Simulation summary

Q: What does BEEF-vdW give for La2Mn2Rh3B4 (space group Fmmm) (remark: doubtful: it includes the strain energy of another functional's geometry)?
A: The mixing energy relative to La2Mn5B4 and La2Rh5B4 in the Fmmm structure is -27.01 meV atom⁻¹.